We ran SCAN+rVV10 on the yttrium scandium aluminum nitride Y₂ScAlN₄ (Pmmm) (remark: doubtful: it includes the strain energy of another functional's geometry) and found that its formation energy per atom is -1.7 eV per atom. We ran DFT (r2SCAN) on the indium copper antimonide InCuSb₂ (Cmmm) and found that its formation energy per atom is 0.1 eV per atom. When La₅SbP₄ (Immm) is calculated with OFR2 (remark: doubtful: it includes the strain energy of another functional's geometry), the formation energy per atom is -1.6 eV per atom. We ran SevenNet-0 (machine-learned potential) on SrPtAgGe2 (I-4m2) and found that its formation energy per atom is -0.6 eV per atom. We ran DFT-PBEsol on Mg₂SeS₃ (Pm) (remark: doubtful: it relaxed to a cell whose proportions differ from the given one's by over 8%) and found that its formation energy per atom is -0.8 eV per atom. When intermetallic Sr₃Ga₄ (Immm) is calculated with optB88-vdW (remark: doubtful: it includes the strain energy of another functional's geometry), the formation energy per atom is -0.5 eV per atom. When VTiGe4 (C2/m) is calculated with PET-OMAD-S (machine-learned potential), the formation energy per atom is -0.3 eV per atom. We ran DFT (r2SCAN) on YCO3F (P-62m) and found that its formation energy per atom is -2.9 eV per atom. We ran PBEsol+D3(BJ) on the beryllium zinc cadmium selenide Be₄ZnCdSe₆ (P1) and found that its formation energy per atom is -0.7 eV per atom. When the lead cadmium tin telluride PbCdSnTe₃ (Imm2) is calculated with DFT (LDA) (remark: doubtful: it includes the strain energy of another functional's geometry), the formation energy per atom is -0.3 eV per atom. We ran AM05 on Li3Ag2AuAt6 (P31m) (remark: doubtful: it includes the strain energy of another functional's geometry) and found that its formation energy per atom is -0.7 eV per atom. When intermetallic BaSr₂Pd₆Sn₃ (C2/m) is calculated with DFT (r2SCAN), the formation energy per atom is -0.7 eV per atom. When YPt4CuGa2 (P4/mmm) is calculated with r²SCAN+SOC, the formation energy per atom is -0.6 eV per atom. When the hafnium tin telluride HfSnTe₄ (C2/m) is calculated with DFT (r2SCAN) (remark: doubtful: it includes the strain energy of another functional's geometry), the formation energy per atom is -0.5 eV per atom. We ran DFT (r2SCAN) on intermetallic Al₂RuGa₃ (R3̄m) and found that its formation energy per atom is 0.0 eV per atom. We ran MACE-MPA-0 (machine-learned potential) on MgBa₂N₆C₆O₆ (R3̄) and found that its formation energy per atom is -1.3 eV per atom.